Compound  System  Method  Remark  log10 of the reverse rate constant in s⁻¹ at 300 °C, per site at unit coverages
reaction Ru(EtCp)(dmpd)* + O* → Ru(EtCp)* + CH3C(CH2)CHC(CH3)CH2O* on Ru(0001)  dmpd: 2,4-dimethylpentadienyl  harmonic transition-state theory on r2SCAN+rVV10//rev-vdW-DF2  the same calculation in rev-vdW-DF2 missed its lab check on barriers; the path may rise further; a lower path, on which other bonds change too, may exist; only an estimate, as no saddle converged  -14.8